diamond cubic Si [Fd-3m], Ga on Si's site next to Se on Si's site, charge 0, spin 1/2, about C3v symmetry, nucleus: Si with 4 Si at 2.36 Å, 5.83 Å from the atom with the most spin, mean of 6 alike
functional: r²SCAN on HSE06 geometries
remark: probably depends on the cell's size; the isotropic part lacks core polarization
A_iso(²⁹Si): -18.8 MHz
anisotropic HF interaction constant b for ²⁹Si (defined by A∥ = a + 2b): -0.54 MHz

3C-silicon carbide [F4̄3m, No. 216], substitutional Ga impurity at the Si site, 3C polytype, charge 0, spin 1/2, about C3v symmetry, nucleus: Si with 4 C at 1.88 to 1.89 Å, 3.47 Å from the atom with the most spin, mean of 3 alike
functional: PBEsol on HSE06 geometries
remark: the isotropic part lacks core polarization
A_iso(²⁹Si): 4.04 MHz
anisotropic HF interaction constant b for ²⁹Si (defined by A∥ = a + 2b): -0.20 MHz

HfSiO4 [I41/amd], Si on Hf's site next to Si on Hf's site, charge +3, spin 3/2, about C1 symmetry, nucleus: Si with 4 O at 1.60 to 1.71 Å, part of the defect, 7.06 Å from the atom with the most spin
functional: HSE06 hybrid DFT
remark: the isotropic part lacks core polarization
A_iso(²⁹Si): 0.14 MHz
anisotropic HF interaction constant b for ²⁹Si (defined by A∥ = a + 2b): -0.08 MHz

β-gallium(III) oxide [C2/m, No. 12], substitutional Si impurity at the Ga site next to a substitutional Zn impurity at the Ga site, charge +1, spin 1/2, on the Ga site with 4 O at a mean 1.84 Å and the Ga site with 4 O at a mean 1.84 Å, about C1 symmetry, nucleus: Si with 4 O at 1.63 to 1.66 Å, part of the defect, 4.72 Å from the atom with the most spin
functional: PBEsol on HSE06 geometries
remark: the isotropic part lacks core polarization
A_iso(²⁹Si): 0.30 MHz
anisotropic HF interaction constant b for ²⁹Si (defined by A∥ = a + 2b): -0.12 MHz

β-silicon nitride, substitutional Al impurity at the Si site next to a substitutional Al impurity at the Si site, charge -1, spin 1/2, about Cs symmetry, nucleus: Si with 4 N at 1.74 Å, 3.33 Å from the atom with the most spin, mean of 2 alike
functional: DD-PBE0 on HSE06 geometries
remark: the isotropic part lacks core polarization
A_iso(²⁹Si): 3.01 MHz
anisotropic HF interaction constant b for ²⁹Si (defined by A∥ = a + 2b): -0.56 MHz

zinc-blende GeSi, substitutional S impurity at the Si site, an ordered alloy, charge +1, spin 1/2, about Td symmetry, nucleus: Si with 4 Ge at 2.39 to 2.41 Å, 2.39 Å from the atom with the most spin, mean of 12 alike
functional: r²SCAN on HSE06 geometries
remark: the isotropic part lacks core polarization
A_iso(²⁹Si): 4.52 MHz
anisotropic HF interaction constant b for ²⁹Si (defined by A∥ = a + 2b): 0.25 MHz

zinc-blende indium phosphide [F4̄3m, No. 216], P on the In site next to a substitutional Si impurity at the In site, charge +2, spin 1/2, about Cs symmetry, nucleus: Si with 4 P at 2.28 to 2.30 Å, part of the defect, 2.28 Å from the atom with the most spin
functional: PBEsol on HSE06 geometries
remark: the isotropic part lacks core polarization
A_iso(²⁹Si): -26.1 MHz
anisotropic HF interaction constant b for ²⁹Si (defined by A∥ = a + 2b): -3.30 MHz

low quartz (silica), substitutional Ga impurity at the Si site next to a substitutional Mg impurity at the Si site, charge 0, spin 1/2, about C1 symmetry, nucleus: Si with 4 O at 1.56 to 1.64 Å, 3.96 Å from the atom with the most spin
functional: DD-PBE0 on HSE06 geometries
remark: the isotropic part lacks core polarization
A_iso(²⁹Si): -0.11 MHz
anisotropic HF interaction constant b for ²⁹Si (defined by A∥ = a + 2b): -0.25 MHz